Calculated properties

At the DFT (r2SCAN) level, SrPbO₂ in Pmc2₁ shows a harmonic average of the effective mass of holes over crystal directions of 0.406 m_e.
At the DFT (r2SCAN) level, CaHP in Pnma shows a harmonic average of the effective mass of holes over crystal directions of 0.356 m_e.
At the AM05 level, Ba2ScO3Cl in P4/nmm shows a harmonic average of the effective mass of holes over crystal directions of 2.210 m_e.
At the r2SCAN+D3(BJ)-ATM level, MgAs₂ in Pna2₁ shows a harmonic average of the effective mass of holes over crystal directions of 0.876 m_e.